Computed values

- Ag2 Ba1 S4 Sn1 (I222), carriers: holes, per-atom: 0.1: GGA-PBEsol superconducting transition temperature at a doping of 0.1 holes per atom 1.8 K, superconducting critical temperature T_c at a hole doping of 0.1 per atom (anisotropic theory) 2.3 K, EPC constant λ for p-type doping of 0.1 holes/atom 0.67, logarithmic average phonon frequency ω_log at 0.1 holes per atom 5.9 meV
- Ag1 In1 Te3 Zn1 (Cm), carriers: holes, per-atom: 0.1: GGA-PBEsol superconducting transition temperature at a doping of 0.1 holes per atom 0.0 K, superconducting critical temperature T_c at a hole doping of 0.1 per atom (anisotropic theory) 0.0 K, EPC constant λ for p-type doping of 0.1 holes/atom 0.23, logarithmic average phonon frequency ω_log at 0.1 holes per atom 6.3 meV
- Ag2 Cd1 Ge1 Te4 (I-4), carriers: holes, per-atom: 0.1: GGA-PBEsol superconducting transition temperature at a doping of 0.1 holes per atom 0.0 K, superconducting critical temperature T_c at a hole doping of 0.1 per atom (anisotropic theory) 0.0 K, EPC constant λ for p-type doping of 0.1 holes/atom 0.33, logarithmic average phonon frequency ω_log at 0.1 holes per atom 6.6 meV
- chalcopyrite MgSiAs2 (I-42d), carriers: holes, per-atom: 0.1: GGA-PBEsol superconducting transition temperature at a doping of 0.1 holes per atom 5.5 K, superconducting critical temperature T_c at a hole doping of 0.1 per atom (anisotropic theory) 6.0 K, EPC constant λ for p-type doping of 0.1 holes/atom 0.85, logarithmic average phonon frequency ω_log at 0.1 holes per atom 10.1 meV